Computed values

orthorhombic Au<sub>2</sub>SiSe<sub>3</sub> in Cmc2<sub>1</sub>, orthorhombic was studied in PBEsol, where its E<sub>onset</sub> (α = 10 μm⁻¹) equals 2.112 eV, its power reflection coefficient at 589 nm equals 31.92 %, its index of refraction at 589 nm equals 3.532, its k at 589 nm equals 0.461, its index of refraction at 193 nm equals 1.674 and its k at 193 nm equals 1.960.
orthorhombic Ni<sub>2</sub>AgAl<sub>5</sub> in Imm2, orthorhombic was studied in EAM (force field) (remark: doubtful: it relaxed to a cell whose proportions differ from the given one's by over 8%), where its lowest q = 0 optical phonon frequency ν<sub>opt</sub> (minus sign if imaginary) equals 98.72 cm⁻¹.
triclinic C<sub>6</sub>H<sub>12</sub>Te<sub>2</sub> in P-1, triclinic was studied in HSEsol, where its calculated lowest direct bandgap equals 1.814 eV.
Within r2SCAN, BeMgO2 in I-42d is found to have a bulk elastic modulus of 165 GPa.
Within PET-OMat-S (machine-learned potential), Ti6Nb3FeCo2 in Cmmm is found to have a volume per atom of 15.4 Å³/atom.
monoclinic Li<sub>3</sub>MgRh<sub>4</sub>Zn<sub>4</sub> in Cm, monoclinic was studied in r2SCAN, where its bulk elastic modulus equals 110 GPa.
cubic TaIrCoCu in F-43m, cubic was studied in r2SCAN, where its volume per atom equals 13.5 Å³/atom.
orthorhombic Hf<sub>2</sub>ZrScNb<sub>4</sub> in Cmm2, orthorhombic (Cmm2 order with 0% unlike pairs) was studied in r2SCAN, where its volume per atom equals 20.4 Å³/atom.
Within LDA, trigonal HfZr<sub>2</sub>Se<sub>6</sub> in P-3m1, trigonal (remark: doubtful: it relaxed to a cell whose proportions differ from the given one's by over 8%) is found to have a volume per atom of 22.1 Å³/atom.
CdPbCu₄O₆ in No. 25 was studied in r2SCAN, where its volume per atom equals 12.9 Å³/atom.
tetragonal CrAu<sub>6</sub>In in P4/mmm, tetragonal (no spin) was studied in PBEsol, where its volume per atom equals 16.9 Å³/atom.
Within rev-vdW-DF2, triclinic C<sub>6</sub>H<sub>12</sub>N<sub>2</sub>PdS<sub>4</sub> in P-1, triclinic (at 1.5 GPa) is found to have a hole effective mass (harmonic mean over directions) of 2.409 m_e.
Within LDA, triclinic C<sub>8</sub>H<sub>9</sub>N<sub>3</sub>O<sub>2</sub>Se<sub>2</sub> in P-1, triclinic (remark: without LO-TO splitting) is found to have a top zone-centre optical mode of 3142 cm⁻¹.
Within r2SCAN, monoclinic Sr<sub>2</sub>Y<sub>2</sub>O<sub>2</sub>S<sub>3</sub> in C2/m, monoclinic (remark: doubtful) is found to have a CBM effective mass of 0.75 m_e.
Within PBEsol+DMFT, Ni3SbI3 in Pm (on the lattice of Zn3SbI3) is found to have a largest long-lived d-shell local moment in the paramagnetic state of 0.863 μB, a largest equal-time local magnetic moment of any d shell of 1.074 μB and an effective mass enhancement of 4.977.
Ca2ScNbO6 in Fm-3m was studied in PBEsol, where its heat of formation equals -3.09 eV per atom.
TiMoTaO6 in P-31c (+1.5% uniaxial strain along [11-20]) was studied in SevenNet-0 (machine-learned potential), where its strain energy equals 1.461 meV per atom and its axial stress under uniaxial loading (tensile positive) equals 2.673 GPa.
hexagonal ReMoP<sub>2</sub> in P6<sub>3</sub>/mmc, hexagonal was studied in LDA, where its DOS near E<sub>F</sub> (about ±0.2 eV) equals 0.377 states/eV per atom.
tetragonal zinc(II) selenide in P4<sub>2</sub>/mnm, tetragonal (-0.75% biaxial strain in the (100) plane) was studied in HSE06, where its calculated energy band gap equals 2.51 eV. In experiments on unstrained ZnSe (F-43m), the band gap is 2.7 eV (bulk).
Within r2SCAN+rVV10, C4H15B11Br6Sn in P-1 is found to have a calculated energy band gap of 4.06 eV.
Within PET-OMat-S (machine-learned potential), tetragonal TaNi<sub>2</sub>Al<sub>3</sub> in P4/mmm, tetragonal (remark: without LO-TO splitting) is found to have a top zone-centre optical mode of 342 cm⁻¹.
monoclinic ordered Mn<sub>8</sub>Sn<sub>0.5</sub>Ge<sub>0.5</sub> in C2/m, monoclinic (+3.6% uniaxial strain along [010]) was studied in HSE06, where its calculated energy band gap equals 0.00 eV.
Within SG4, rhombohedral Ag<sub>8</sub>In<sub>3</sub>Sn in R3m, rhombohedral (remark: doubtful: the k-mesh, or the interpolation on it, may be too coarse) is found to have a DOS near E<sub>F</sub> (about ±0.4 eV) of 0.330 states/eV per atom.
rhombohedral ZrWTi<sub>3</sub>C<sub>5</sub> in R3m, rhombohedral was studied in PBEsol, where its calculated energy band gap equals 0.00 eV.
Within PET-OMAD-S (machine-learned potential), cubic NiZn<sub>7</sub> in Fm-3m, cubic is found to have a volume per atom of 13.1 Å³/atom.
Within SCAN, Mg4Pt2Ag in R-3m (-0.8% biaxial strain in the (0001) plane) is found to have a DOS near E<sub>F</sub> (about ±0.2 eV) of 0.345 states/eV per atom.
monoclinic SbTe<sub>2</sub> in C2/m, monoclinic was studied in r2SCAN, where its average nearest-neighbor distance at the 5-coordinate Sb site equals 3.039 angstrom.
Ag2HfSe3 in Cmc21 was studied in MACE-MPA-0 (machine-learned potential), where its bulk elastic modulus equals 30 GPa.
Within PBEsol, tetragonal Mg<sub>5</sub>FeNi<sub>2</sub>O<sub>8</sub> in P4/mmm, tetragonal (remark: not the ground state) is found to have a net magnetization of 0.46 μ_B/atom.
Within PBEsol, monoclinic ordered Sc<sub>3</sub>Zr<sub>0.5</sub>Ti<sub>0.5</sub>O in Cm, monoclinic is found to have a DOS near E<sub>F</sub> (about ±0.2 eV) of 1.159 states/eV per atom, a G<sub>VRH</sub> of 50.29 GPa, a VRH Young's modulus of 127.6 GPa, a Voigt-Reuss-Hill Poisson ratio ν<sub>VRH</sub> of 0.269, a speed of sound (longitudinal, polycrystalline) of 6.239 km/s and a S-wave velocity of the polycrystalline material of 3.510 km/s.
Within r2SCAN+SOC, orthorhombic Mg<sub>2</sub>ZrTaN<sub>4</sub> in Cmmm, orthorhombic is found to have a DOS near E<sub>F</sub> (about ±0.4 eV) of 0.111 states/eV per atom.
Within vdW-DF-C09, orthorhombic Ti<sub>6</sub>InSn in Pmm2, orthorhombic is found to have a calculated energy band gap of 0.00 eV.